Computed values

crystal; space group; system; method; result; experiment
Rh1 Ru5; C2/m; -; DFT-PBE; mean density of states in a window of roughly ±0.2 eV centred on E_F 1.035 states/eV per atom; -
(110)-oriented chalcopyrite CuAlS2 surface; -; 3.8 Å film; DFT-PBE; computed band gap E_g 2.60 eV; bulk CuAlS2 (I-42d): band gap = 3.4 eV
Al4 Cu3 Li1 O8; C2; Ge atom occupying an Al lattice site (site 1 of 3), 1 in 8; DFT-PBEsol; "unit-cell edge length a 7.565 Å; cell length b 7.550 Å; lattice parameter c 6.409 Å; doped-site bond distance d_avg, averaged over the 4 nearest neighbours 1.806 Å; lattice volume change on a per-atom basis 1.654 %"; -
BiSbSeTe2; R3m; -; SevenNet-0+D3(BJ) (machine-learned potential); bulk modulus B 40 GPa; -